With HSE06 hybrid DFT, we obtain for V_O–2H complex near the interface of m-HfO2(001) on a-SiO2 (0.2 Å inside the m-HfO2 layer, measured from interface 1) (remark: one site in one model; this method missed its lab check) an E(0/-2) − E_v, m-HfO2 of 5.07 eV.